Simulation summary

TiAl (101)/polar orthorhombic hafnia-structured ZrO2 (100) interface; r2SCAN+rVV10 with HSE06 band edges; electron barrier 1.12 eV
P6_3/mmc Zr (10-10) on Fm-3m MgO (100), lattice match 2; r2SCAN+rVV10 with HSE06 band edges (remark: this method failed a lab check: a barrier's change between two metals on one substrate); electron barrier 1.95 eV; hole barrier 4.75 eV
RuO2 on BeTe(001); r2SCAN with HSE06 band edges (remark: this method failed a lab check: a barrier's change between two contacts on one III–V crystal; this method failed a lab check: a barrier's change between two nitrides or other such compounds on Si or Ge); electron barrier 2.51 eV; hole barrier -0.101 eV
Im-3m W(110) on R3m InGaZnO4(11-20); r2SCAN+rVV10 with HSE06 band edges (remark: this method failed a lab check: a barrier's change between two metals on one substrate); electron barrier -0.168 eV; hole barrier 3.15 eV
monolayer WSSe (Se side down) on Pd(100); r2SCAN+rVV10 with HSE06 band edges (remark: this method failed a lab check: a barrier's change between two contacts, against spectra); electron barrier 1.25 eV; hole barrier 0.677 eV
Pt(111) on In2O3(0001) (corundum structure); r2SCAN+rVV10 with HSE06 band edges; electron barrier 0.712 eV
Ce (001)/ThO2 (110) interface; r2SCAN+rVV10 with HSE06 band edges; electron barrier 1.60 eV
P6_3/mmc Ti (0001) on R-3c Al2O3 (01-12); r2SCAN+rVV10 with HSE06 band edges (remark: this method failed a lab check: a barrier's change between two metals on one substrate); electron barrier 2.73 eV; hole barrier 5.46 eV
Pnma ZrPtGe(100) on Pnma CaTiO3(010); r2SCAN+rVV10 with HSE06 band edges (remark: this method failed a lab check: a barrier's change between two metals on one substrate); electron barrier 0.272 eV; hole barrier 3.65 eV
P6_3/mmc La (0001) on Immm RbO (011); r2SCAN+rVV10 with HSE06 band edges (remark: this method failed a lab check: a barrier's change between two metals on one substrate); electron barrier 0.892 eV; hole barrier 2.61 eV
Fm-3m Al (111) on P4_2/mnm MgTa2O6 (101), lattice match 2; r2SCAN+rVV10 with HSE06 band edges (remark: this method failed a lab check: a barrier's change between two metals on one substrate); electron barrier 0.407 eV; hole barrier 4.04 eV
Pm-3m NiAl(110) on Ia-3 Sc2O3(110); r2SCAN+rVV10 with HSE06 band edges (remark: this method failed a lab check: a barrier's change between two metals on one substrate); electron barrier 1.81 eV; hole barrier 3.88 eV
I4/mmm In (001) on Pmn2_1 Cu2CdSiSe4 (010); r2SCAN+rVV10 with HSE06 band edges (remark: this method failed a lab check: a barrier's change between two metals on one substrate); electron barrier 0.321 eV; hole barrier 1.25 eV
Ir (001)/SnO2-terminated BaSnO3 (001) interface; r2SCAN+rVV10 with HSE06 band edges; electron barrier 0.740 eV
Re (0001)/TiO2-terminated BaTiO3 (001) interface; r2SCAN+rVV10 with HSE06 band edges; electron barrier 0.151 eV
Pm-3m FeCo(110) on Pnma YScO3(001); r2SCAN+rVV10 with HSE06 band edges (remark: this method failed a lab check: a barrier's change between two metals on one substrate); electron barrier 3.11 eV; hole barrier 3.19 eV